{"formula": "non-crystalline In-Zn oxide of metal composition In:Zn = 1:3", "case": "Zn atom (bonded to 4 O; 3.82 Å from the defect) at an O vacancy (charge +2; the missing O was bonded to 1 In and 3 Zn; nearest metals Zn at 2.3 Å, Zn at 2.3 Å, Zn at 2.5 Å, In at 2.5 Å and Zn at 3.1 Å)", "xc": "DFT (r2SCAN)", "remark": "not checked against measurements; a learned potential made the glass; includes a lasting rearrangement of the glass; without the cell's charged background, about 0.2 eV higher per unit of positive charge; with the core hole its sign may differ", "initial-state Zn 1s binding-energy shift (relative to its element's mean in the defect-free film) [eV]": 0.22, "initial-state Zn 1s binding-energy shift (relative to the same atom without the defect) [eV]": 0.29}
{"formula": "theta-Al2O3", "sg": "C2/m", "case": "Si on Al's site, on the Al site with 4 O neighbours at a mean 1.77 Å, net spin 0 μB at charge +1 and 1 μB at charge 0", "xc": "HSE06 + one-dimensional multiphonon theory", "remark": "one charge is never the lowest (negative U); from an extrapolated curve; other routes probably dominate; such values missed their lab check badly, and real capture can be far faster", "direct multiphonon capture cross-section at 300 K (electron capture at charge +1) [cm²]": 2e-18, "direct multiphonon capture cross-section at 150 K (electron capture at charge +1) [cm²]": 8.9e-21, "direct multiphonon capture cross-section at 450 K (electron capture at charge +1) [cm²]": 5.8e-17, "direct multiphonon capture coefficient at 300 K (electron capture at charge +1) [cm³/s]": 3.8e-11, "activation energy of the capture cross-section near 300 K (electron capture at charge +1) [eV]": 0.23}
{"formula": "OH-covered SiO2 (101) surface (α-cristobalite model) with 4.9 (Si-O)3Si-OH groups per nm²", "case": "etch step (*O)2(*S)SiF + HF(g) + NH3(g) → (*O)(*S)SiF2 + *OH + NH3(g) (HF breaking the Si-O back bond, with NH3 as the proton's relay; S in place of one of the site's O neighbours), 1.63 nm² surface cell", "xc": "RPBE//r²SCAN+rVV10", "remark": "r2SCAN+rVV10 missed its lab check on barriers; a higher saddle may lie on the way; the saddle covers only a later part of the step", "activation barrier (from the adsorbed state) [eV]": 1.39, "transition-state energy (relative to the separated reactants) [eV]": 0.41}
{"formula": "cubic gallium phosphide", "case": "Ga-site vanadium, net magnetization 2 μB (q = 0), 3 μB (q = -1)", "xc": "HSE06 + one-dimensional multiphonon theory", "remark": "from an extrapolated curve; other routes probably dominate; such values missed their lab check badly, and real capture can be far faster", "direct multiphonon capture cross-section at 300 K (electron capture at charge 0) [cm²]": 1.7e-18, "direct multiphonon capture cross-section at 150 K (electron capture at charge 0) [cm²]": 7.4e-20, "direct multiphonon capture cross-section at 450 K (electron capture at charge 0) [cm²]": 1.3e-17, "direct multiphonon capture coefficient at 300 K (electron capture at charge 0) [cm³/s]": 3.2e-11, "activation energy of the capture cross-section near 300 K (electron capture at charge 0) [eV]": 0.13}